First-principles data

We ran r2SCAN on ordered Mg0.5Cd0.5S [P3m1] and found that its lattice constant a is 4.093 Å and its lattice constant c is 13.24 Å.

We ran r²SCAN+D3(BJ) on Ba_La in Sr2LaTaO6 [P2_1/c] (1 out of 4) and found that its substitution energy is 4.7 eV.

We ran MVS on As_Al (3-fold site) in D011 nickel trialuminide (1 out of 24) and found that its density of states within about 0.4 eV of the Fermi level is 0.242 states/eV per atom.

When Nb3Zr3GeSi2 [P-62m] is calculated with PBEsol, the density of states within about 0.4 eV of the Fermi level is 0.632 states/eV per atom and the highest zone-centre vibration of the computed cell is 384.9 cm⁻¹.